Simulation summary

BaCo$_3$(P$_2$O$_7$)$_2$ (P2$_1$/c) by hybrid DFT (HSE06) → optical dielectric constant 2.89, refractive index 1.70, optical birefringence 0.036, below-bandgap Fresnel reflectance 0.067, electronic dipole polarizability 24.6 Å³ per formula unit
LiEuPSe$_4$ (Ama2) by PBEsol+U → optical dielectric constant 6.80, refractive index 2.61, optical birefringence 0.223, below-bandgap Fresnel reflectance 0.199, electronic dipole polarizability 27.4 Å³ per formula unit, highest polar LO phonon frequency 429 1/cm
BiGa$_3$(BO$_3$)$_4$ (R32) by DFT (r2SCAN) → optical dielectric constant 3.71, vibrational part of the static dielectric constant 9.80, refractive index 1.93, optical birefringence 0.099, below-bandgap Fresnel reflectance 0.100, electronic dipole polarizability 22.1 Å³ per formula unit
BaSeF$_6$ (R-3m) by hybrid DFT (HSE06) → optical dielectric constant 2.52, refractive index 1.59, optical birefringence 0.016, below-bandgap Fresnel reflectance 0.052, electronic dipole polarizability 9.94 Å³ per formula unit
CrNbF6 (I4/mmm) by hybrid DFT (HSE06) → optical dielectric constant 2.17, refractive index 1.47, optical birefringence 0.002, below-bandgap Fresnel reflectance 0.036, electronic dipole polarizability 9.19 Å³ per formula unit
Ca4As2Se (Fd-3m) by r2SCAN and r2SCAN+rVV10 → optical dielectric constant 5.11, vibrational part of the static dielectric constant 3.90, refractive index 2.26, optical birefringence 0.000, below-bandgap Fresnel reflectance 0.149, electronic dipole polarizability 31.3 Å³ per formula unit
Ca$_3$NbN$_3$ (Cmcm) by hybrid DFT (HSE06) → optical dielectric constant 8.35, refractive index 2.89, optical birefringence 1.416, below-bandgap Fresnel reflectance 0.236, electronic dipole polarizability 20.2 Å³ per formula unit
MgSbAsO$_6$ (P-31c) by DFT (r2SCAN) → optical dielectric constant 3.51, vibrational part of the static dielectric constant 6.49, refractive index 1.87, optical birefringence 0.203, below-bandgap Fresnel reflectance 0.093, electronic dipole polarizability 10.6 Å³ per formula unit
La$_3$BiCu$_2$O$_8$ (P4mm) by hybrid DFT (HSE06) → optical dielectric constant 5.20, refractive index 2.28, optical birefringence 0.254, below-bandgap Fresnel reflectance 0.152, electronic dipole polarizability 27.7 Å³ per formula unit
C$_2$H$_4$Ba$_2$F$_2$O$_6$S$_2$ (P2$_1$/c) by hybrid DFT (HSE06) → optical dielectric constant 2.50, refractive index 1.58, optical birefringence 0.034, below-bandgap Fresnel reflectance 0.051, electronic dipole polarizability 18.4 Å³ per formula unit
BaAgZnF6 (C2) by hybrid DFT (HSE06) → optical dielectric constant 2.33, refractive index 1.53, optical birefringence 0.128, below-bandgap Fresnel reflectance 0.043, electronic dipole polarizability 11.1 Å³ per formula unit
Tl$_2$Ni(H$_2$P$_2$O$_7$)$_2$·2H$_2$O (P-1) by hybrid DFT (HSE06) → optical dielectric constant 2.69, refractive index 1.64, optical birefringence 0.027, below-bandgap Fresnel reflectance 0.059, electronic dipole polarizability 30.1 Å³ per formula unit
WMo$_3$Se$_8$ (P-6m2) by r2SCAN and r2SCAN+rVV10 → optical dielectric constant 12.6, vibrational part of the static dielectric constant 0.26, refractive index 3.55, optical birefringence 1.366, below-bandgap Fresnel reflectance 0.314, electronic dipole polarizability 47.0 Å³ per formula unit
BaCe$_2$ZnS$_5$ (I4/mcm) by hybrid DFT (HSE06) → optical dielectric constant 6.10, refractive index 2.47, optical birefringence 0.052, below-bandgap Fresnel reflectance 0.179, electronic dipole polarizability 32.2 Å³ per formula unit
CaZnO2 (P3121) by DFT (r2SCAN) → optical dielectric constant 3.63, refractive index 1.91, optical birefringence 0.006, below-bandgap Fresnel reflectance 0.097, electronic dipole polarizability 6.13 Å³ per formula unit, highest polar LO phonon frequency 631 1/cm
Sn$_3$TeSe$_8$ (R-3m) by hybrid DFT (HSE06) → optical dielectric constant 10.5, refractive index 3.24, optical birefringence 0.919, below-bandgap Fresnel reflectance 0.280, electronic dipole polarizability 58.8 Å³ per formula unit